KGa (Pnma)
functional: OFR2
remark: doubtful
DOS within ~0.2 eV of EF: 0.171 states/eV per atom

(100)-oriented PtPd5 surface (C2/m), film 9.0 angstroms in thickness
functional: r²SCAN
DOS within ~0.2 eV of EF: 2.009 states/eV per atom

(010)-oriented ordered Zr0.5Ti0.5N surface (C2/m), film 6.2 angstroms in thickness
functional: r²SCAN
DOS within ~0.2 eV of EF: 0.490 states/eV per atom

Zn2ZrGe2 (Cmcm), (001) surface, 7.6 Å film
functional: HISS
DOS within ~0.2 eV of EF: 0.313 states/eV per atom

ScInTe2, (10-10) film, about 11 Å thick (on the ordered crystal's own axes)
functional: GGA-PBEsol
DOS within ~0.2 eV of EF: 0.356 states/eV per atom

(110)-oriented full-Heusler ScAu2Al surface, film 9.2 angstroms in thickness
functional: HSE
DOS within ~0.2 eV of EF: 0.362 states/eV per atom

YPd2Si (P63/mmc)
functional: SCAN+rVV10
DOS within ~0.2 eV of EF: 0.419 states/eV per atom

TiTaMo2 (Cmcm), (001) surface, 4.5 Å film
functional: r2SCAN+SOC
DOS within ~0.2 eV of EF: 1.407 states/eV per atom

Sr2Pd2Ga, (100)-oriented slab, thickness ≈ 10 Å, indices referred to the ordered cell, Eu substituted for the outermost Sr
functional: GGA-PBEsol
remark: doubtful
DOS within ~0.2 eV of EF: 1.210 states/eV per atom

Hf2TaS4Se2 (C2/m), nanosheet, 3L
functional: HSE06+D3(BJ)
DOS within ~0.2 eV of EF: 0.263 states/eV per atom

AlB2-type ZrB2 (P6/mmm)
functional: MS-B86bl
DOS within ~0.2 eV of EF: 0.104 states/eV per atom

(001)-oriented CaMg4Au2 surface (P42/mnm), film 6.7 angstroms in thickness
functional: r²SCAN
remark: doubtful
DOS within ~0.2 eV of EF: 0.494 states/eV per atom